Computed values

With HSE06, we obtain for a TlGeSbBr₆(112̄0) slab (P312) (3.6 Å slab) (remark: doubtful: the cells may differ in a second way, such as a distortion that only some of them made, so their differences needn't come from the stated change) a calculated energy gap of 3.0 eV. Calculations on FeTlBr₄ (Pnna) with PBEsol (remark: not the ground state) yield a calculated energy gap of 0.8 eV.